Relaxed structures from a DFT study of the reaction SiCl* → Cl* + Si* on Si-terminated tetragonal WSi2(112) precovered with 12.1 O per nm²

They can include metastable forms and reference structures, such as a clean host or a free molecule. Learned potentials proposed many of the starting structures, and made any amorphous part.

A slab (O15Si60W24), relaxed in rev-vdW-DF2 with the first 48 atoms held:
99
Lattice="12.8777 0 0 -3.2607 9.6582 0 0 0 25" pbc="T T F"
Si 3.079 3.092 6
Si 9.518 3.092 6
Si -0.154 6.311 6
Si 6.285 6.311 6
Si 3.051 9.531 6
Si 9.49 9.531 6
Si 5.51 2.3 6.67
Si 11.949 2.3 6.67
Si 2.276 5.519 6.67
Si 8.715 5.519 6.67
Si -0.957 8.739 6.67
Si 5.482 8.739 6.67
W 1.479 1.485 7.322
W 7.918 1.485 7.322
W 4.685 4.705 7.322
W 11.124 4.705 7.322
W 1.451 7.924 7.322
W 7.89 7.924 7.322
Si 3.887 0.671 7.973
Si 10.326 0.671 7.973
Si 0.654 3.89 7.973
Si 7.093 3.89 7.973
Si 3.86 7.109 7.973
Si 10.299 7.109 7.973
Si 3.085 3.098 8.643
Si 9.524 3.098 8.643
Si -0.148 6.317 8.643
Si 6.29 6.317 8.643
Si 3.057 9.537 8.643
Si 9.496 9.537 8.643
W 5.493 2.283 9.294
W 11.932 2.283 9.294
W 2.26 5.503 9.294
W 8.699 5.503 9.294
W -0.973 8.722 9.294
W 5.465 8.722 9.294
Si 1.462 1.468 9.946
Si 7.901 1.468 9.946
Si 4.668 4.688 9.946
Si 11.107 4.688 9.946
Si 1.435 7.907 9.946
Si 7.874 7.907 9.946
Si 3.893 0.676 10.616
Si 10.332 0.676 10.616
Si 0.66 3.896 10.616
Si 7.099 3.896 10.616
Si 3.866 7.115 10.616
Si 10.304 7.115 10.616
W 9.514 3.076 11.215
W -0.152 6.295 11.205
W 6.273 6.303 11.243
W 3.076 9.522 11.194
W 9.485 9.534 11.237
W 3.064 3.108 11.272
Si 5.534 2.297 11.944
Si 11.85 2.257 12.032
Si 8.692 5.536 12.004
Si -0.948 8.748 12.004
Si 5.422 8.68 12.017
Si 2.183 5.524 12.061
Si 8.043 1.47 12.527
Si 11.202 4.738 12.549
Si 1.574 7.969 12.545
Si 1.559 1.493 12.597
Si 7.987 7.951 12.585
Si 4.735 4.718 12.657
W 3.994 0.665 13.117
W 10.383 7.104 13.126
W 7.16 3.875 13.163
W 3.864 7.106 13.229
W 10.316 0.601 13.27
W 0.608 3.86 13.286
Si 3.431 2.913 13.854
O 9.031 3.903 14.537
O -0.648 7.091 14.548
Si 12.018 2.226 14.64
Si 6.822 5.812 14.602
O 5.786 0.727 14.681
Si 5.464 8.721 14.693
Si -2.784 8.964 14.673
O 12.193 0.51 14.848
Si 6.767 2.08 14.777
O 5.684 7.005 14.794
O 2.311 3.656 14.921
Si 9.545 5.525 14.908
Si -0.023 8.689 14.918
Si 9.482 2.296 15.007
Si 1.873 5.279 15.031
Si 2.853 8.689 15.039
Si -0.56 5.479 15.12
O 3.105 6.296 15.071
O 8.099 6.082 15.618
O -1.472 9.26 15.648
O 8.046 1.928 15.829
O 1.378 8.406 15.821
O 10.895 2.555 15.863
O 10.86 5.321 15.917
O 4.277 8.897 15.904
O 0.725 5.509 16.203
